r²SCAN gives an O atom (bonded to 2 In and 2 Zn; 2.04 Å from the defect) at an O vacancy with one H 4.3 Å away (charge -1; as H on metal; the missing O was bonded to 2 In and 2 Zn; the metals nearest to the vacant site are In at 1.7 Å, Zn at 1.9 Å, Zn at 2.0 Å, Zn at 2.6 Å and Zn at 3.3 Å) in amorphous phase of In-Ga-Zn-O with 1:1:2 cation stoichiometry (remark: not checked against measurements; a learned potential made the glass; it may ionize in a larger cell; metals trap two of the electrons, and in HSE06 such forms are almost never as stable as charge +1; includes a lasting rearrangement of the glass; without the cell's charged background, about 0.2 eV higher per unit of positive charge; with the core hole its sign may differ) an initial-state O 1s core-level binding energy shift relative to the O average in the defect-free film of 0.00 eV and a ΔEB(O 1s, initial state) with respect to the same site in the defect-free cell of -0.29 eV.
r²SCAN predicts that an O atom (bonded to 2 In and 2 Zn; to 2 In and 1 Zn without the defect; 3.25 Å from the defect) at an O vacancy with one H 3.6 Å away (charge -1; as H on metal; the missing O was bonded to 2 In and 1 Zn; the metals nearest to the vacant site are In at 1.6 Å, In at 2.1 Å, In at 2.2 Å, Zn at 2.6 Å and Zn at 3.1 Å) in amorphous phase of In-Ga-Zn-O with 3:1:1 cation stoichiometry (remark: not checked against measurements; a learned potential made the glass; it may ionize in a larger cell; metals trap two of the electrons, and in HSE06 such forms are almost never as stable as charge +1; without the cell's charged background, about 0.2 eV higher per unit of positive charge; with the core hole its sign may differ) has an initial-state O 1s core-level binding energy shift relative to the O average in the defect-free film of -0.20 eV and a ΔEB(O 1s, initial state) with respect to the same site in the defect-free cell of 0.22 eV.
r²SCAN predicts that an O atom (neighbours Ga at 1.87 Å (which has 4 O), Ga at 1.92 Å (5 O), In at 2.10 Å (6 O); 2.48 Å from the defect) at an O vacancy (charge +2; the missing O was bonded to 1 In and 2 Ga; nearest metals Ga at 2.1 Å, In at 2.2 Å, Ga at 2.6 Å, Ga at 2.8 Å and In at 3.6 Å) in amorphous In-Ga-O with In:Ga = 2:1 (remark: not checked against measurements; a learned potential made the glass; includes a lasting rearrangement of the glass; without the cell's charged background, about 0.2 eV higher per unit of positive charge; with the core hole its sign may differ) has an initial-state O 1s core-level binding energy shift relative to the O average in the defect-free film of 0.29 eV and a ΔEB(O 1s, initial state) with respect to the same site in the defect-free cell of 0.76 eV.
r²SCAN predicts that an O atom (bonded to 1 In, 1 Ga and 1 Zn; 2.86 Å from the defect) at an O vacancy holding one H (charge -1; as H on metal; the missing O was bonded to 1 In and 3 Zn; nearest metals Zn at 1.7 Å, Zn at 1.9 Å, Zn at 2.0 Å, In at 2.4 Å and Zn at 3.6 Å) in amorphous phase of In-Ga-Zn-O with 1:1:4 cation stoichiometry (remark: not checked against measurements; a learned potential made the glass; it may ionize in a larger cell; metals trap two of the electrons, and in HSE06 such forms are almost never as stable as charge +1; includes a lasting rearrangement of the glass; without the cell's charged background, about 0.2 eV higher per unit of positive charge; with the core hole its sign may differ) has an initial-state O 1s core-level binding energy shift relative to the O average in the defect-free film of -0.35 eV and a ΔEB(O 1s, initial state) with respect to the same site in the defect-free cell of 0.11 eV.